Simulation summary

Task: estimate the r2SCAN+rVV10 result for a free-standing (101)-oriented anatase TiO2 film (I41/amd, 5 cation layers thick) (unpassivated) (remark: not checked against measurements).
Answer: in-plane surface stress τ in the direction of the 3.77 Å cell vector (positive in tension) 2.29 N/m, surface stress τ transverse to the 3.77 Å unit-cell edge (τ > 0 tensile) 0.44 N/m and abs. shear surface stress (along the 3.77 Å cell axis) 0.00 N/m